According to HSE06 hybrid DFT, a $\mathrm{H_{i}}$ center in alpha-GeSe in Pnma has a transition level above valence band (+1/-1) of 0.92 eV and a transition level below conduction band (+1/-1) of 0.44 eV.
According to HSE06 hybrid DFT, a $\mathrm{Mo_{Al}}$ center in indium aluminum nitride (InAl$_{7}$N$_{8}$) in Cm (an ordered alloy, on the 4b site with 4 N neighbours at a mean 1.90 Å) (remark: less sure for a partly filled d or f shell; the host's gap may be too narrow) has a transition level above valence band (0/-1) of 4.11 eV and a transition level below conduction band (0/-1) of 0.44 eV.
According to HSE06 hybrid DFT, a nearest-neighbor $\mathrm{Zr_{Hf}}$–$\mathrm{V_{O}}$ pair in monoclinic HfO$_{2}$ in P2$_{1}$/c (on the O site with 3 Hf neighbours at a mean 2.08 Å, net spin 0 μB at charge +2 and 1 μB at charge +1) has a transition level above valence band (+2/+1) of 3.60 eV and a transition level below conduction band (+2/+1) of 2.12 eV.
At the HSE06 hybrid DFT level, interstitial C inside the layer in free-standing monolayer 1T-HfS2 (remark: the same atoms are lower as another defect; one charge is never the lowest in HSE06 (negative U); such values missed their lab check) shows a transition level above valence band (+2/+1) of 0.85 eV, a transition level below conduction band (+2/+1) of 1.34 eV, a transition level relative to the vacuum level (+2/+1) of -6.21 eV, a transition level above valence band (+1/0) of 0.78 eV, a transition level below conduction band (+1/0) of 1.40 eV and a transition level relative to the vacuum level (+1/0) of -6.28 eV.
At the HSE06 hybrid DFT level, a $\mathrm{Ir_{Ge}}$ center in diamond-cubic Ge (net spin 1 μB at charge 0 and 0 μB at charge -1) (remark: the spin is unsure) shows a transition level above valence band (0/-1) of 0.49 eV and a transition level below conduction band (0/-1) of 0.30 eV.
At the HSE06 hybrid DFT level, V in place of S in free-standing 2H-MoS$_{2}$ (monolayer) (remark: such values missed their lab check) shows a transition level above valence band (+1/0) of 0.55 eV, a transition level below conduction band (+1/0) of 1.67 eV, a transition level relative to the vacuum level (+1/0) of -5.82 eV, a transition level above valence band (0/-1) of 1.81 eV, a transition level below conduction band (0/-1) of 0.41 eV and a transition level relative to the vacuum level (0/-1) of -4.56 eV.
At the r2SCAN+rVV10+SOC level, an adatom of F on free-standing monolayer PdS2 (pentagonal) (remark: such values missed their lab check) shows a transition level above valence band (+1/0) of 0.25 eV, a transition level below conduction band (+1/0) of 1.16 eV, a transition level relative to the vacuum level (+1/0) of -5.49 eV, a transition level above valence band (0/-1) of 0.97 eV, a transition level below conduction band (0/-1) of 0.44 eV and a transition level relative to the vacuum level (0/-1) of -4.77 eV.
According to dielectric-dependent range-separated hybrid r2SCAN, Cl on Se's site in free-standing monolayer 1T-SnSe2 (remark: a shallow level, mostly set by the cell's size; depends on the cell's size; such values missed their lab check) has a transition level above valence band (+1/0) of 1.61 eV, a transition level below conduction band (+1/0) of 0.75 eV and a transition level relative to the vacuum level (+1/0) of -5.44 eV.
According to r2SCAN+rVV10 with HSE06 band edges, Zr on W's site in 2H-WS2 in P63/mmc (remark: less sure for a partly filled d or f shell) has a transition level above valence band (-1/-2) of 0.81 eV and a transition level below conduction band (-1/-2) of 0.77 eV.
At the HISS level, a $\mathrm{S_{N}}$ center in β-Si$_{3}$N$_{4}$ (on the N site with 3 Si neighbours at a mean 1.74 Å, net spin 0 μB at charge -1 and 1 μB at charge -2, in a metastable form at charge -1) (remark: it has rearranged away from the named sites; one charge is never the lowest (negative U); this method missed its lab check) shows a transition level above valence band (-1/-2) of 5.00 eV and a transition level below conduction band (-1/-2) of 1.62 eV.
At the r2SCAN+rVV10+SOC level, substitutional Nb on the Zr site in freestanding 1T-ZrSe$_{2}$ monolayer (remark: such values missed their lab check) shows a transition level above valence band (+1/0) of 0.21 eV, a transition level below conduction band (+1/0) of 0.47 eV, a transition level relative to the vacuum level (+1/0) of -5.62 eV, a transition level above valence band (0/-1) of 0.61 eV, a transition level below conduction band (0/-1) of 0.08 eV and a transition level relative to the vacuum level (0/-1) of -5.22 eV.
According to dielectric-dependent range-separated hybrid r2SCAN, substitutional P on the Se site in freestanding 1T-HfSe$_{2}$ monolayer (remark: such values missed their lab check) has a transition level above valence band (+2/+1) of -0.06 eV, a transition level below conduction band (+2/+1) of 2.12 eV, a transition level relative to the vacuum level (+2/+1) of -6.56 eV, a transition level above valence band (+1/-1) of 0.49 eV, a transition level below conduction band (+1/-1) of 1.56 eV and a transition level relative to the vacuum level (+1/-1) of -6.00 eV.